{"formula": "chalcopyrite copper aluminum selenide", "sg": "I-42d, #122", "xc": "DFT-PBEsol", "C33 [GPa]": 99.01, "C44 [GPa]": 40.50, "Poisson's ratio from the Hill-averaged bulk and shear moduli": 0.323, "polycrystalline longitudinal sound velocity [km s⁻¹]": 4.828, "polycrystalline shear wave velocity [km s⁻¹]": 2.469, "elastic Debye temperature θ_D [K]": 297.3}
{"formula": "hexagonal Zr6FeSb2", "sg": "P-62m, #189", "xc": "DFT-PBEsol", "C33 [GPa]": 195.3, "C44 [GPa]": 76.06, "Poisson's ratio from the Hill-averaged bulk and shear moduli": 0.277, "polycrystalline longitudinal sound velocity [km s⁻¹]": 5.298, "polycrystalline shear wave velocity [km s⁻¹]": 2.942, "elastic Debye temperature θ_D [K]": 356.2}